DFT results

When Mg incorporated on the Ga sublattice in ordered Ga0.25Al0.75P (P-43m) (ordered alloy) is calculated with r2SCAN, the magnesium Bader net charge at a total defect charge of -1 is 1.61 e.